Within r2SCAN+SOC, a Cd substitutional on In in In3Ru2Sc3 (No. 189) (sublattice concentration 1/9) is found to have a density of states N(E) averaged over approximately EF ± 0.4 eV of 0.656 states/eV per atom.

Within HSE06, a N substitutional on B in B2Cr2Ni (No. 127) (sublattice concentration 1/16) (remark: doubtful: it includes the strain energy of another functional's geometry) is found to have an energy of substitution of 2.43 eV.

Al2Au3Ca2Ga2In (No. 24) was studied in PET-OMat-S (machine-learned potential), where its bulk elastic modulus equals 69 GPa.

Within PBEsol, Co3Ag2Cu2 (I4mm) is found to have a C13 of 143.7 GPa, a C33 of 194.8 GPa, a C44 of 88.60 GPa, a largest local magnetic moment (spin contribution) of 1.673 μB, a polycrystalline Poisson's ratio ν (Hill average) of 0.333 and a vL (polycrystal) of 5.031 km s⁻¹.

a Fe2NpSi2(100) slab (No. 139) (3.9-Å-thick slab) was studied in LDA, where its density of states N(E) averaged over approximately EF ± 0.2 eV equals 1.393 states/eV per atom and its spin polarization near EF equals 69.03 %.

A Ge substitutional on N in Cl3La4NS3 (No. 186) (sublattice concentration 1/4) was studied in HSE06, where its theoretical largest spacing between adjacent energy levels near the Fermi level equals 1.313 eV, its theoretical occupied-unoccupied gap equals 0.633 eV, its net spin magnetization integrated over the cell equals 1 μB and its largest local magnetic moment (spin contribution) equals 0.299 μB.

Within WC, KTlAu2I4 (I222) is found to have a theoretical bandgap energy of 1.46 eV.

Within PBEsol, a neutral O self-interstitial in OTi5 (No. 15) (supercell of 36 atoms) is found to have a density of states N(E) averaged over approximately EF ± 0.4 eV of 0.821 states/eV per atom.